Simulation summary

Q: What does PBEsol+DMFT give for Ta2W2Mo [I4mm]?
A: The largest long-lived d-shell local moment in the paramagnetic state is 0.042 μB, the max. d-shell μ_inst is 1.719 μB and the quasi-particle mass in units of the bare band mass is 1.015.

Q: What does PBEsol+DMFT give for Co2MgTa [#123] (under biaxial strain of +0.8% in the (001) plane)?
A: The largest long-lived d-shell local moment in the paramagnetic state is 0.348 μB, the max. d-shell μ_inst is 1.436 μB and the quasi-particle mass in units of the bare band mass is 1.625.

Task: estimate the PBEsol+DMFT result for CN2NbTa2 [#44].
Answer: largest long-lived d-shell local moment in the paramagnetic state 0.052 μB, max. d-shell μ_inst 1.603 μB and quasi-particle mass in units of the bare band mass 1.021

Q: What does PBEsol+DMFT give for AlRh2Sc [#225]?
A: The largest long-lived d-shell local moment in the paramagnetic state is 0.000 μB, the max. d-shell μ_inst is 1.168 μB and the quasi-particle mass in units of the bare band mass is 1.033.

Task: estimate the PBEsol+DMFT result for PtMn [P4/mmm] (+1.6% uniaxial strain along [001], other dimensions held).
Answer: largest long-lived d-shell local moment in the paramagnetic state 3.959 μB and max. d-shell μ_inst 4.059 μB

Q: What does PBEsol+DMFT give for AlNb2Sb3 [#115]?
A: The largest long-lived d-shell local moment in the paramagnetic state is 0.078 μB, the max. d-shell μ_inst is 1.731 μB and the quasi-particle mass in units of the bare band mass is 1.083.

Task: estimate the PBEsol+DMFT result for HfInRhRu [#216].
Answer: largest long-lived d-shell local moment in the paramagnetic state 0.000 μB, max. d-shell μ_inst 1.436 μB and quasi-particle mass in units of the bare band mass 1.109

Q: What does PBEsol+DMFT give for Nb2Si6W [#21]?
A: The largest long-lived d-shell local moment in the paramagnetic state is 0.053 μB, the max. d-shell μ_inst is 1.709 μB and the quasi-particle mass in units of the bare band mass is 1.048.

Q: What does PBEsol+DMFT give for MoP2 [C2/m]?
A: The largest long-lived d-shell local moment in the paramagnetic state is 0.055 μB, the max. d-shell μ_inst is 1.713 μB and the quasi-particle mass in units of the bare band mass is 1.058.

Task: estimate the PBEsol+DMFT result for IrV [#221].
Answer: largest long-lived d-shell local moment in the paramagnetic state 0.877 μB, max. d-shell μ_inst 2.027 μB and quasi-particle mass in units of the bare band mass 1.551

Q: What does PBEsol+DMFT give for Mo2PbSn3 [#42]?
A: The largest long-lived d-shell local moment in the paramagnetic state is 0.155 μB, the max. d-shell μ_inst is 1.756 μB and the quasi-particle mass in units of the bare band mass is 1.128.

Q: What does PBEsol+DMFT give for LaRhSi [P4/nmm]?
A: The largest long-lived d-shell local moment in the paramagnetic state is 0.000 μB, the max. d-shell μ_inst is 1.204 μB and the quasi-particle mass in units of the bare band mass is 1.024.

Q: What does PBEsol+DMFT give for Mn2FeIn [F-43m] (remark: not the ground state)?
A: The largest long-lived d-shell local moment in the paramagnetic state is 3.668 μB and the max. d-shell μ_inst is 3.805 μB.

Task: estimate the PBEsol+DMFT result for WMn2Pt [P4/mmm] (-0.8% uniaxial strain along [110]).
Answer: largest long-lived d-shell local moment in the paramagnetic state 0.994 μB, max. d-shell μ_inst 2.209 μB and quasi-particle mass in units of the bare band mass 2.237

Q: What does PBEsol+DMFT give for Al2MnTl [#139] (remark: not the ground state)?
A: The largest long-lived d-shell local moment in the paramagnetic state is 3.099 μB and the max. d-shell μ_inst is 3.343 μB.

Q: What does PBEsol+DMFT give for MnMoS4 [#10]?
A: The largest long-lived d-shell local moment in the paramagnetic state is 3.015 μB and the max. d-shell μ_inst is 3.280 μB.

Q: What does PBEsol+DMFT give for Ti6ZnSi [Pm-3]?
A: The largest long-lived d-shell local moment in the paramagnetic state is 0.242 μB, the max. d-shell μ_inst is 1.682 μB and the quasi-particle mass in units of the bare band mass is 1.256.

Task: estimate the PBEsol+DMFT result for Co3Si [Pm-3m] (+0.75% biaxial strain in the (111) plane).
Answer: largest long-lived d-shell local moment in the paramagnetic state 0.499 μB, max. d-shell μ_inst 1.504 μB and quasi-particle mass in units of the bare band mass 1.871

Q: What does PBEsol+DMFT give for CoCu10Pt [#12]?
A: The largest long-lived d-shell local moment in the paramagnetic state is 1.486 μB, the max. d-shell μ_inst is 1.770 μB and the quasi-particle mass in units of the bare band mass is 4.023.

Q: What does PBEsol+DMFT give for CuNiRhTa [#119]?
A: The largest long-lived d-shell local moment in the paramagnetic state is 0.046 μB, the max. d-shell μ_inst is 1.208 μB and the quasi-particle mass in units of the bare band mass is 1.097.

Q: What does PBEsol+DMFT give for half-Heusler BiHfRh?
A: The largest long-lived d-shell local moment in the paramagnetic state is 0.008 μB and the max. d-shell μ_inst is 1.156 μB.

Q: What does PBEsol+DMFT give for MoSi2-type Ni2Ta?
A: The largest long-lived d-shell local moment in the paramagnetic state is 0.039 μB, the max. d-shell μ_inst is 1.039 μB and the quasi-particle mass in units of the bare band mass is 1.156.

Q: What does PBEsol+DMFT give for CuMn2Y [#160] (at the lattice parameters of YMn2Zn)?
A: The largest long-lived d-shell local moment in the paramagnetic state is 0.513 μB, the max. d-shell μ_inst is 2.200 μB and the quasi-particle mass in units of the bare band mass is 1.547.

Q: What does PBEsol+DMFT give for Mn2IrGe [P4/mmm]?
A: The largest long-lived d-shell local moment in the paramagnetic state is 3.229 μB and the max. d-shell μ_inst is 3.460 μB.